According to r²SCAN+D3(BJ), P_Se in tetragonal potassium selenide (space group I4/mmm) (under +1.5% of biaxial strain in the (001) plane, 1 in 8) (remark: doubtful: it includes the strain energy of another functional's geometry) has a substitution energy of 3.4 eV. According to PBEsol+U, a (001) film of CaGe (about 8 Å thick, with La for the outermost Ca) has a work function of 2.7 eV.